crystal	case	method	remark	result
freestanding (001)-oriented tetragonal HfO2 (P42/nmc) thin film with a thickness of 5 cation layers	indices in the a, b, c = 3.6, 3.6, 5.2 Å setting, adsorbate-free	HSE06 on r2SCAN+rVV10 geometries	this method missed its lab check; it may have no barrier to the lower form; only metastable; the k-mesh can miss a band edge	ionisation energy (from the bulk band edge, mean of both faces) 9.02 eV
freestanding (001)-oriented tetragonal ZrO2 (P42/nmc) thin film with a thickness of 6 cation layers	indexing cell 3.6 × 3.6 × 5.2 Å, biaxial strain: -3%, adsorbates: none	HSE06 on r2SCAN+rVV10 geometries	not checked against measurements; the k-mesh can miss a band edge	ionisation energy (mean of both faces) 8.73 eV; electron affinity (mean of both faces) 3.39 eV; calculated band gap (counting any surface states) 5.3 eV
freestanding (011)-oriented monoclinic Hf0.5Zr0.5O2 (P21/c) thin film with a thickness of 8 cation layers	Hf and Zr occupying alternate planes, -3% equibiaxial strain, adsorbate-free	HSE06 on r2SCAN+rVV10 geometries	this method missed its lab check; the k-mesh can miss a band edge	ionisation energy (from the bulk band edge, face with the higher vacuum level) 8.35 eV; ionisation energy (from the bulk band edge, face with the lower vacuum level) 8.25 eV